compound; symmetry; method; Bader volume averaged over Tl sites [Å^3]; Bader volume averaged over Ag sites [Å^3]; Bader volume averaged over Hg sites [Å^3]; Bader volume averaged over Cl sites [Å^3]
monoclinic HgAgTl2Cl6; C2/m, #12; r2SCAN+rVV10; 31.9; 16.7; 21.1; 28.8